Calculated properties

TPSS predicts that a zinc-for-aluminum substitution (next to 8 Al, 1 Nb and 3 Ti) in Al$_6$NbTi [C2/m] (site fraction 1/18) (remark: doubtful: it includes the strain energy of another functional's geometry) has a substitution energy E$_{sub}$ of 0.5 eV.

PET-MAD-S 1.6+D3(BJ) (machine-learned potential) gives Al substituting for In (next to 1 In and 3 Se) in In3GaTe2Se2 [P3m1] (1 in 12) a substitution energy E$_{sub}$ of -0.1 eV.

PET-OMAD-S (machine-learned potential) predicts that a (010) slab of orthorhombic SiSr$_2$ (5.2 Å thick) has a specific surface energy of 0.4 J/m2.

revPBE predicts that ordered Sn$_{0.5}$Si$_{0.25}$Ge$_{0.25}$O$_2$ [Immm] has a m$_e$* of 0.24 m0.